Computed values

Calculations on Mn2CoInN (space group P4/mmm, no. 123) with MN15-L (remark: doubtful) yield a magnetization M of 1.02 μB/atom.
Calculations on VReFe4 (space group F-43m, no. 216) with optB88-vdW (remark: doubtful) yield a magnetization M of 0.93 μB/atom.
Calculations on Ca3FeRuO8 (space group R3m, no. 160) with r²SCAN yield a magnetization M of 0.45 μB/atom.
Calculations on Mn6CN2 (space group P-31m, no. 162) with LDA (remark: doubtful: it relaxed to a cell whose proportions differ from the given one's by over 8%) yield a magnetization M of 0.00 μB/atom.